Simulation summary

With linear response in r2SCAN, we obtain for IrAl₃ (No. 194) an EPC constant λ calculated with r2SCAN of 0.59. With DFT-r2SCAN, we obtain for LaAuO2 (P21/m) a volume per atom of 19.0 Å³ per atom. Calculations on melilite-type Ba₂ZnGe₂O₇ with DFT-HSE06 yield a magnetization M of 0.00 μ_B/atom. Calculations on RaMg₂Sb₂ (No. 164) with optB86b-vdW yield a calculated density of 5.16 g/cm³ and a formation energy ΔEcp relative to the most competing phases of -97 meV per atom. With DFT-r2SCAN, we obtain for Sc₂Au₃Ga₅ (No. 36) a calculated density of 9.57 g/cm³, a formation energy ΔEcp relative to the most competing phases of 4 meV per atom, a cohesive energy of 3.81 eV per atom and a total density of states (TDOS) at EF of 0.25 per eV per atom. With r2SCAN+U, we obtain for MgMn₃Cr₈O₁₆ (No. 115) a calculated density of 4.78 g/cm³ and a formation energy ΔEcp relative to the most competing phases of 1 meV per atom. Calculations on GaSiO₃ (No. 162) with r2SCAN0 yield a formation enthalpy of -2.54 eV per atom. Calculations on LaY₂Mg₂ (No. 63) with DFT-r2SCAN yield a formation enthalpy of -0.07 eV per atom. Calculations on the (110) face of Cu₂ZnSiSe₂S₂ (No. 5) with r2SCAN+rVV10 yield a γ_surf of 0.62 J/m². With Boltzmann equation in r2SCAN+U, we obtain for MnZrO₃ (No. 161) a relative contribution of phonon coherences to the lattice thermal conductivity at 300 K (BTE, r2SCAN+U) of 6.18 % and a mean fractional linewidth ⟨Γ/ω⟩ at T = 300 K from the r2SCAN+U phonon Boltzmann equation of 2.63 %. Calculations on ZrRh (No. 63) with DFT-r2SCAN yield a formation enthalpy of -0.87 eV per atom. Calculations on ilmenite-type zinc metagermanate (No. 148) with PBEsol, with HSE06's band energies yield a relative contribution of acoustic phonons to the resistivity for conduction electrons, to the nearest 5 per cent of 0.00 %, an electron momentum scattering time of 41 fs, a mobility of electrons along the most favourable axis, calculated with full matrix elements of 290 cm²/Vs, a magnitude of the Seebeck coefficient at an electron concentration of 10¹⁸ cm⁻³ in that model of 280 μV/K, a DOS effective mass m*d of electrons with HSE06 band energies of 0.27 m₀ and an ab-plane electron mobility μe for tetragonal, trigonal or hexagonal symmetry of 290 cm²/Vs. Calculations on LaSc4Pd5 (P4/mmm) with DFT-r2SCAN yield a calculated density of 7.42 g/cm³, a formation energy ΔEcp relative to the most competing phases of 18 meV per atom, a cohesive energy of 4.93 eV per atom and a total density of states (TDOS) at EF of 0.52 per eV per atom. With DFT-HSE06, we obtain for BaPdS₂ (No. 63) a calculated minimum vertical gap between the valence and conduction bands of 1.19 eV. With r2SCAN+rVV10, we obtain for MgCd₄Se₅ (No. 82) a largest principal value of the r2SCAN BTE lattice thermal conductivity tensor at 300 K of 4.53 W/(m K). With DFT-r2SCAN, we obtain for Hf₂Ni₂Rh₄B (No. 139) a volume per atom of 13.4 Å³ per atom. Calculations on sodium orthostannate (Na₄SnO₄) (No. 2) with the Bethe-Salpeter equation for an X-ray absorption spectrum (on r2SCAN's bands) (remark: at one of O's 4 sites) yield a BSE absorption cross-section at the first O K-edge peak of 1.14 Mb. Calculations on GaTi₈N₄ (No. 87) with DFT-r2SCAN yield a bulk modulus B0 of 181 GPa. Calculations on Sr2Ti3O8 (C2/m) with r2SCANh yield a calculated minimum vertical gap between the valence and conduction bands of 4.34 eV, a calculated band gap in the presence of spin-orbit coupling of 4.19 eV, a calculated density of 4.32 g/cm³ and a formation energy ΔEcp relative to the most competing phases of 47 meV per atom. With perturbation theory (r2SCAN), we obtain for HgZn2Te3 (Cc) an AMSET input high-frequency relative permittivity of 9.4. Calculations on the (112) face of AgRuO₄ (No. 88) with DFT-r2SCAN yield an electron work function of 5.93 eV. With r2SCAN, from the Fermi surface, we obtain for Sc₂AlSi (No. 38) an average unscreened plasma frequency of 3.36 eV. With DFT-r2SCAN, we obtain for the (100) face of HoNiCu₄ (No. 65) (spin polarisation off) a γ_surf of 1.68 J/m². Calculations on the (112̄0) face of magnesium orthotellurate (Mg₃TeO₆) (No. 148) with DFT-r2SCAN yield an IP of 5.78 eV. With DFT-HSE06, we obtain for SiTeS (C2/m) a calculated Eg of 1.87 eV. Calculations on 12R-Cs₂NaCrF₆ with DFT-HSE06 (remark: without scattering by spins) yield a κL along a at 300 K (HSE06, BTE) of 0.95 W/(m K), a κL along b at 300 K (BTE, HSE06) of 0.95 W/(m K), a c-axis κl at T = 300 K obtained by solving the BTE at the HSE06 level of 0.84 W/(m K), a mean lattice contribution to the thermal conductivity at 300 K with all elements monoisotopic (Boltzmann equation, HSE06) of 0.91 W/(m K) and a lattice thermal conductivity (LTC) along the highest-LTC direction, HSE06-BTE, 300 K of 0.95 W/(m K). Calculations on Pb₄BiFeTi₄O₁₅ (No. 35) with r2SCAN+U with the gap of HSE06, with independent particles yield a film extinction coefficient at 365 nm of 0.01 and a film n at 365 nm of 2.69. Calculations on Sb2Te2S (R-3m) with DFT-HSE06 yield a calculated minimum vertical gap between the valence and conduction bands of 0.46 eV. With DFT-r2SCAN, we obtain for WRe₂B (No. 63) a volume per atom of 12.6 Å³ per atom. With r2SCAN+rVV10, from the Fermi surface, we obtain for Nb3Mo2 (I4/mmm) an average unscreened plasma frequency of 7.40 eV. With DFT-r2SCAN, we obtain for AgZnGaTe₃ (No. 20) a volume per atom of 29.9 Å³ per atom. With DFT-r2SCAN, we obtain for monoclinic zinc diarsenide an ion-clamped dielectric constant (r²SCAN) of 11.38.